Cl3 Fr1 Tl2 (I4/mmm, tetragonal), neutral Fr monovacancy, 30-atom cell, from the pure elements / r2SCAN / formation energy: 4.8 eV
(010) B2 Ir2 Y1 surface (Fddd, orthorhombic), 4.6 Å film / r²SCAN+SOC / work function: 4.5 eV
Hf2 Te6 Ti1 (R-3, rhombohedral), 2D form, 1 layer / LDA (remark: doubtful: the k-mesh, or the interpolation on it, may be too coarse) / density of states within about 0.2 eV of the Fermi level: 0.457 states/eV per atom
Co1 La3 Sn1 (Pm-3m, cubic) / HISS / density of states within about 0.4 eV of the Fermi level: 0.536 states/eV per atom
(110) Ga1 La3 O1 surface (P4/mmm, tetragonal), 10.7 Å film / LDA / work function: 3.1 eV
Ag1 La2 Sr1 (P4mm, tetragonal), substitutional Na on the Sr site, 1 in 8 / r²SCAN+SOC / density of states within about 0.4 eV of the Fermi level: 1.142 states/eV per atom
Ca2 Ga3 Ir4 Zn1 (P-4m2, tetragonal), neutral Ga-on-Ir antisite defect (site 3 of 3), 30-atom cell, from the pure elements / PBEsol / formation energy: 0.3 eV
N4 Ta1 Ti7 (Imma, orthorhombic), middle pair / mBEEF / density of states within about 0.4 eV of the Fermi level: 0.464 states/eV per atom